BLYP predicts that Pb4FeRuTa2O12 [I4/mmm] (remark: doubtful: it includes the strain energy of another functional's geometry) has an energy of mixing ΔE_mix (reference states: Pb2FeTaO6 and Pb2RuTaO6, both in space group P4/mmm) of -27.76 meV per atom.